DFT results

## Br substituting for one Pd atom in the first layer of the Pd(111) surface, bromine relaxes away from the ideal site
BEEF-vdW on rescaled rev-vdW-DF2 geometries results
remark: the same calculation in rev-vdW-DF2 missed its lab check on pure metals
Br-for-Pd substitutional energy with μ(Br) = E(HBr, gas) − ½E(H2, gas) and μ(Pd) = E(solid Pd) per atom: -0.50 eV
E_seg (vs. equivalent site 4.5 Å deep, negative when this site is preferred): -1.96 eV

## gaseous GaH2(OSiMe3)⁺, doublet, cation of: dihydrido(trimethylsiloxo)gallium
ωB97X-D3(BJ) results
Ga Hirshfeld charge: 0.62 e
partial charge (Hirshfeld) per terminal H on the central Ga: -0.08 e
Hirshfeld charge on the trimethylsiloxo ligand: 0.54 e
Hirshfeld spin population on the Ga atom: 0.00
Hirshfeld N_α − N_β for each terminal H on the central Ga: 0
Hirshfeld spin population on the trimethylsiloxo ligand: 0.99

## O vacancy occupied by two H in amorphous In-Ga oxide with In:Ga = 3:1
DD-PBE0 results
remark: a learned potential made the glass; not checked against measurements; in r2SCAN it would probably ionise first at some sites
standard deviation among sites of the lowest barrier to a single H jump between cations, q = 0: 0.26 eV

## Ru(0001) (clean surface), reaction [C2H3O2]* + Hf(NO3)4 → NO3* + [C2H3O2]Hf(NO3)3* at a full inhibitor layer of acetic acid (bound by AcOH → C2H3O2* + ½ H2; 7.6 per nm²), surface cell area 1.57 nm²
rev-vdW-DF2//r2SCAN+rVV10 results
remark: not checked against measurements; an inhibitor lifts off the surface, over an unknown barrier; an unconfirmed saddle
transition-state energy referenced to the reactants at infinite separation: -0.06 eV

## the gas-phase dissociation Rh(SiH3)(CO)3⁺ → Rh(CO)3⁺ + SiH3
ωB97M-V//ωB97X-D3(BJ) results
remark: not checked against measurements
0 K dissociation energy: 2.11 eV

## clean Si(001)-(2×1) apart from the reaction site, reaction SiH2* → Si* + H2(g) (elimination from an adsorbed fragment; the group's H leaves with one of its own H atoms) bridging neighbouring atoms of two dimers in one row (Si and Si), 2.36 nm² supercell
transition-state theory on r2SCAN+rVV10 results
remark: not checked against measurements; the reference surface relaxed to a lower form
log10 of the rate constant in s⁻¹ at 400 °C: -0.5
log10 of the rate constant in s⁻¹ at 600 °C: 2.8
log10 of the rate constant in s⁻¹ at 800 °C: 4.8
log10 of the rate constant in s⁻¹ at 1000 °C: 6.3

## non-crystalline In2O3, O atom (bonded to 4 In; 3.02 Å from the defect) at an O vacancy holding one H (charge +1; as H on metal; the missing O was bonded to 3 In; nearest metals In at 1.9 Å, In at 2.0 Å, In at 2.9 Å, In at 3.6 Å and In at 3.7 Å)
r2SCAN results
remark: not checked against measurements; a learned potential made the glass; without the cell's charged background, about 0.2 eV higher per unit of positive charge; with the core hole its sign may differ
initial-state O 1s binding energy relative to the average for oxygen in the defect-free film: 0.01 eV
ΔE_B(O 1s, initial state) with respect to the same site in the defect-free cell: 0.04 eV

## Cl substituting for one Ir atom at a depth of 4.4 Å in Ir(111)
RPBE on rescaled rev-vdW-DF2 geometries results
remark: the same calculation in rev-vdW-DF2 missed its lab check on pure metals
Cl-for-Ir substitutional energy with μ(Cl) = E(HCl, gas) − ½E(H2, gas) and μ(Ir) = E(solid Ir) per atom: 5.44 eV

## pseudomorphic Ta film on Fe(100)
r2SCAN+rVV10 results
remark: this method missed its lab check on wetting
incremental formation energy per atom of layer 1 vs. unstrained bulk metal (negative values indicate wetting): 0.33 eV
differential formation energy per atom of monolayer 2 (reference: unstrained bulk metal): 0.11 eV
differential formation energy per atom of monolayer 3 (reference: unstrained bulk metal): 0.20 eV
energy per unit area to cover the bare substrate with one monolayer taken from the bulk metal: 0.65 J/m2
mean adatom binding energy in the first ML, gas-phase atom reference (positive = bound): 7.97 eV
energy cost per atom of placing the first monolayer in the second layer, with the substrate's top layer above it: -0.01 eV

## W(110) (clean surface), reaction Mo(CO)6 → Mo(CO)5* + CO* at a full inhibitor layer of iodoethane (bound by EtI → C2H4* + I* + ½ H2; 2.7 per nm²), less one molecule per cell,, 1.48 nm² surface unit cell, gas-phase pressure of 10 Pa
transition-state theory on r2SCAN+rVV10 results
remark: not checked against measurements; an upper limit; the inhibitors move aside, over an unknown barrier; the reference layer relaxed to a lower form; with estimated vibrations
log10 of the probability of reaction per gas-surface collision at 250 °C: 0.0

## alpha-quartz SiO2 [P3221], Cu on Si's site, charge +1, spin 2, about C2 symmetry, nucleus: Cu with 4 O at 1.74 to 1.99 Å, part of the defect and with the most spin
r2SCAN on HSE06 geometries results
remark: not checked against measurements; a lower, rearranged state exists
nuclear quadrupole coupling constant e²qQ/h of ⁶³Cu: -35.8 MHz

## N_ad on the S-terminated surface of free-standing monolayer MoSSe (Janus 2H)
r2SCAN+rVV10 results
remark: the same atoms are lower as another defect; not checked against measurements
binding energy of the free neutral atom to the sheet (positive if bound): 1.20 eV

## alpha-Al2O3, V_Al, charge +3, spin 2, about C1 symmetry, nucleus: O with 3 Al at 1.84 to 1.94 Å, 2.73 Å from the atom with the most spin
HSE06 results
remark: a lower, rearranged state exists; the state is in doubt; the ground state is unsure
isotropic part of the ¹⁷O hyperfine tensor: -12.7 MHz
anisotropic ¹⁷O hyperfine coupling constant b (A∥ = a + 2b): -27.6 MHz
¹⁷O quadrupole coupling constant: -10.7 MHz
η: 0.19
spin density integrated over the atom's Voronoi cell: 0.691 electrons
PAW-sphere s spin population of the atom: 0.011 electrons

## V_O+H complex in a-InGaO with In:Ga = 1:5
DD-PBE0 results
remark: a learned potential made the glass; not checked against measurements; leaves out levels buried in the valence band; some of its traps are shallow in r2SCAN, and may ionise in a larger cell
site-to-site standard deviation of the filled Kohn-Sham defect level, q = -1: 0.43 eV

## initially bare wurtzite ZnO(10-10), after adsorbing 6.0 HBr per nm², 1.34 nm² cell
r2SCAN+rVV10 results
remark: a rebuilt layer, which a real surface needn't reach
mean net Bader charge before modification, lifted surface Zn atoms bonded to 3 added Br atoms: 1.24 e
mean Bader charge of lifted surface Zn bonded to 3 Br from the added atoms, after modification: 1.07 e

## lone Ru atom adsorbed on Cu(111) with both in-plane lattice constants expanded by 1.5%
r2SCAN+rVV10 results
remark: not checked against measurements
minimum activation energy for surface diffusion by hopping: 0.026 eV

## gas-phase silylation reaction CrO2Cl2 + Si2H6 → CrO2(SiH3)Cl + SiH3Cl
ωB97X-D3(BJ) results
remark: a species has a lower, rearranged form
entropy of reaction at 298 K and 1 bar: 17.2 J/(mol K)
vibrational zero-point term in Δ_rH: 1.2 kJ/mol

## clean Si(001)-2×1, with its top layer of Ge, reaction Sb (second layer) + Ge (top layer) → Sb (top layer) + Ge (second layer) (direct exchange between the top two layers; the two bonded atoms swap places directly, with no adatom or vacancy to help), 2.36 nm² cell
rev-vdW-DF2//r2SCAN+rVV10 results
remark: not checked against measurements; its electronic state is in doubt
activation energy E_a: 0.82 eV
reverse activation energy: 1.34 eV
overall energy barrier (largest rise from any state to a later one): 0.90 eV

## HfO2:Y (Pca2₁, 6.25% cation-site substitution, 1.56% of O sites vacant for charge balance), fully relaxed, one Hf30Y2O63 SQS, lowest unconstrained polarization switching pathway found for 32 f.u.
PBEsol results
remark: not checked against measurements
ΔE_sw (switching barrier): 50.5 meV per formula unit

## gas-phase reaction Al(hfac)(CH3)2 → Al(hfac)(CH3) + CH3, hfac: hexafluoroacetylacetonate
PBE0-D3(BJ) results
remark: not checked against measurements
reaction enthalpy Δ_rH at T = 298 K: 247.6 kJ/mol
reaction entropy at 298 K and 1 bar: 154 J/(mol K)

## aqueous oxidation of the Si-Si bond of Si(SiH3)(PH2)(OH)-SiH3 (a cluster model of silicon with phosphorus) by peracetic acid, stepwise oxidative pathway, 1 M etchant, 3 added explicit waters
ωB97M-V/SMD//B3LYP-D4 results
remark: this method missed its lab check; the change with temperature is unreliable
maximum Gibbs energy rise from the reactants or any minimum to a later transition state at 80 °C: 100.0 kJ/mol
base-10 logarithm of the per-bond Eyring rate in s⁻¹ at 80 °C and an etchant concentration of 1 mol L⁻¹: -1.9

## MoO2Cl2 adsorbed on the Si-terminated (10-11) surface of hexagonal MoSi2
RPBE//rev-vdW-DF2 results
remark: the same calculation in rev-vdW-DF2 missed its lab check
adsorption energy E_ads (negative = bound): -1.58 eV
formation energy ΔE_f with respect to solid molybdenum and gaseous HCl, H2O and H2: -2.32 eV

## elementary step CHC* → CH* + C* on CoSi2(111) with Si termination
harmonic transition-state theory on rev-vdW-DF2 results
remark: this method missed its lab check on barriers
log10(k_f/s⁻¹) at 200 °C: -6.4
log10(k_f/s⁻¹) at 300 °C: -3.1
log10(k_f/s⁻¹) at 400 °C: -0.7

## gas-phase reaction WH6 + H2O → WH5(OH) + H2
transition-state theory on ωB97M-V//PBE0-D3(BJ) results
remark: not checked against measurements; the reactants first form a complex; the barrier from the reactants' complex may be much higher
log10 of the pseudo-first-order rate coefficient (s⁻¹) at 200 °C under 100 Pa of the co-reactant: 5.6
log10 of the pseudo-first-order rate coefficient (s⁻¹) at 300 °C under 100 Pa of the co-reactant: 5.2
log10 of the pseudo-first-order rate coefficient (s⁻¹) at 400 °C under 100 Pa of the co-reactant: 5.0

## NiAl(110) slab, initially bare, with H surface coverage of 8.7 atoms per square nanometre, 0.92 nm² supercell
RPBE//r2SCAN+rVV10 results
remark: r2SCAN+rVV10 missed its lab check on level shifts
work function (WF): 4.14 eV
shift in work function (ΔΦ) caused by the surface modification: -0.48 eV

## rutile TiO2 with 2 La for Ti and 1 Mo for Ti in 8 formula units, lowest arrangement found, stress-free, space group P1
HSE06 on r2SCAN+rVV10 geometries results
remark: not checked against measurements; the rutile cell is partly reconstructed
calculated E_g: 3.75 eV

## gaseous titanium tetrabromide (TiBr4), Ti atom (bonded to 4 Br), gas phase, single molecule
r2SCAN ΔSCF on r2SCAN+rVV10 geometries results
remark: less sure for a transition metal in a compound
XPS chemical shift of Ti 2p3/2 vs. Ti bonded to 4 Cl in TiCl4(g): -0.81 eV
initial-state component of the Ti 2p3/2 binding energy shift with respect to Ti coordinated by 4 Cl atoms in gaseous TiCl4: -0.32 eV
screening contribution to the Ti 2p3/2 binding energy shift with respect to Ti bound to 4 Cl atoms in gaseous TiCl4: -0.49 eV

## interstitial O in amorphous InGaZnO4, at a site where it rests at charge 0 as a peroxide ion, with O bonded to Ga at 1.91 Å, In at 2.63 Å, and O bonded to In at 2.17 Å, In at 2.24 Å, Fermi level at the conduction band minimum, against ½O2
DD-PBE0 results
remark: a learned potential made the glass; not checked against measurements, and a related check on crystals missed; a single hole may be bound too weakly; one site in one model; includes a lasting rearrangement of the glass; a lower form of another sort isn't counted
ΔE_f (charge -1): -0.12 eV

## gas-phase dissociative electron attachment e⁻ + AlMe2(OSiH3) → AlMe2 + SiH3O⁻
CCSD(T)//ωB97X-D3(BJ) results
remark: not checked against measurements
thermodynamic threshold (T = 0 K): 2.74 eV

## layered hexagonal (held flat) GaN with Sc on 45.8% of the cation sites, stress-free, one quasi-random Ga26Sc22N48 cell
r2SCAN+rVV10 results
remark: not checked against measurements
ΔE vs. wurtzite (B4): 107.5 meV per formula unit

## vanadium and nitrogen co-doped monoclinic Hf0.5Zr0.5O2 (P21/c) with cation-site and anion-site dopant fractions of 6.25% and 3.12% respectively, zero external stress, random alloy modelled by one Hf15Zr15V2O62N2 SQS
LDA results
remark: not checked against measurements
ΔE relative to the polar Pca2_1 phase: -49.0 meV per formula unit

## gaseous Sb4, name: tetraantimony
ωB97M-V without VV10//ωB97X-D3(BJ) results
μ_tot: 0.00 D